PBEsol at r2SCAN's lattice gives C on O's site next to S on O's site in α-quartz SiO2 (space group P3221) (charge 0, C1 symmetry, atom: the defect's C, with 1 S and 2 Si as neighbours) a highest single-atom vibrational wavenumber with all other atoms frozen of 979 cm-1.